First-principles data

| crystal | symmetry | system | functional | remark | transverse orbital magnetoresistance Δρ/ρ (averaged over three axes, with field times mean free path at 100 T nm) [%] | transverse orbital magnetoresistance Δρ/ρ (averaged over three axes, with field times mean free path at 1000 T nm) [%] | longitudinal orbital magnetoresistance Δρ/ρ (averaged over three axes, with field times mean free path at 100 T nm) [%] | longitudinal orbital magnetoresistance Δρ/ρ (averaged over three axes, with field times mean free path at 1000 T nm) [%] |
|---|---|---|---|---|---|---|---|---|
| Y4PtGa12 | Im-3m | relaxed using the r2SCAN functional | LAK + Boltzmann transport with a constant mean free path | not checked against measurements | 8.3 | 220 | 5.2 | 33 |
| rock-salt SnAs | Fm-3m | relaxed using the r2SCAN functional | HSE06 + Boltzmann transport with a constant mean free path | not checked against measurements | 0.24 | 9.1 | 0.061 | 3.5 |
| OsSi | Pm-3m | r2SCAN structure | r2SCAN + spin-orbit coupling + Boltzmann transport with a constant mean free path | not checked against measurements | 2.3 | 60 | 1.6 | 26 |
| B2 AuZn | Pm-3m | r2SCAN structure | PBEsol + Boltzmann transport with a constant mean free path | not checked against measurements; the lattice has imaginary phonons at 295 K in one or more functionals | 0.40 | 16 | 0.15 | 5.8 |
| Hf5Sn4 | P63/mcm | relaxed using the r2SCAN functional | r2SCAN + Boltzmann transport with a constant mean free path | not checked against measurements | 4.7 | 90 | 2.1 | 26 |
| HfBe2 | P6/mmm | r2SCAN structure | PBEsol + Boltzmann transport with a constant mean free path | not checked against measurements; the lattice has imaginary phonons at 295 K in one or more functionals | 0.27 | 12 | 0.11 | 4.1 |
| LaZn2 | Imma | r2SCAN cell and atomic positions, with b > c > a | r2SCAN + spin-orbit coupling + Boltzmann transport with a constant mean free path | not checked against measurements | 2.2 | 53 | 1.2 | 28 |
| cubic CsHgCl3 | Pm-3m | r2SCAN structure | r2SCAN + Boltzmann transport with a constant mean free path | not checked against measurements; without dispersion, so weakly bound layers or chains may lie too far apart; its Fermi surface is small, so slight doping could change this greatly; it has a gap, or nearly one, in some functional, so may be no metal | 4.7 | 120 | 0.15 | 0.60 |